First-principles data

perovskite-phase CdSnO3, space group 62 (Pnma), zero applied stress, pseudo-cubic basis with c ≥ b ≥ a | GGA-PBEsol (remark: the same calculation in r2SCAN+rVV10 missed its lab check) | frequency of the a-polarised soft phonon 84 cm⁻¹ | soft TO mode frequency for E ∥ b 84 cm⁻¹ | soft phonon frequency for polarization along c 38 cm⁻¹